Calculated properties

* cubic O2 Ru1 (space group Pa-3): MS2 μ_spin(Ru) 0.32 μ_B
* B2 RuGa: r2SCAN+D4 μ_spin(Ru) 0.00 μ_B
* layered perovskite Sr₂RuO₄: BLYP μ_spin(Ru) 0.59 μ_B